Computed values

| formula | method | reaction enthalpy at 298 K [kJ/mol] |
|---|---|---|
| gas-phase reaction SiF4 → SiF3 + F | r²SCAN-D4//PBE0-D3(BJ) | 664.1 |